Computed values

## amorphous InGaZnO4 quenched at 3 K/ps, O atom (bonded to 2 In, 1 Ga and 1 Zn; to 2 In and 1 Ga without the defect; 3.92 Å from the defect) at interstitial H (charge -1; as a hydroxyl; nearest metals Zn at 2.3 Å, Zn at 2.6 Å, Zn at 2.6 Å, In at 2.7 Å and Zn at 2.9 Å)
r²SCAN results
remark: not checked against measurements; a learned potential made the glass; metals trap two of the electrons, and in HSE06 such forms are almost never as stable as charge +1; includes a lasting rearrangement of the glass; without the cell's charged background, about 0.2 eV higher per unit of positive charge; with the core hole its sign may differ
O 1s binding energy shift in the initial-state approximation, relative to the O mean in the pristine film: -0.23 eV
ΔE_B(O 1s, initial state) with respect to the same site in the defect-free cell: 0.41 eV